DFT results

We ran r2SCAN on Zr₂Sn₂S₄SeTe₃ [No. 8] (superlattice period 1 + 1) (remark: doubtful: it includes the strain energy of another functional's geometry) and found that its energy of formation is -0.89 eV/atom.

We ran WC on Cu₂AgIn [No. 123] and found that its volume is 15.3 Å³/atom.

We ran HSE06@PBE on a sheet of ZrSSe (two layers, turned 180°, S over Zr) and found that its computed band gap is 1.40 eV.

When an ultrathin sheet of GaS (bilayer, one layer rotated by 180°, S directly above S) is calculated with revPBE+D3(BJ), the ionization energy is 5.83 eV.

When Li₂VSeS [No. 35] (superlattice period 2 + 2) is calculated with PBEsol, the volume is 18.2 Å³/atom.

We ran rev-vdW-DF2 on an ultrathin sheet of WTe₂ and found that its lattice constant a is 3.536 Å, its mean distance to the nearest neighbour is 2.732 Å and its height between the outermost atoms is 3.631 Å.

We ran PBEsol on In₂ScGaN₄ [No. 156] (superlattice period 2 + 2) and found that its volume is 14.1 Å³/atom.

When MoGeSi [No. 107] is calculated with r2SCAN+rVV10, the computed band gap is 0.00 eV.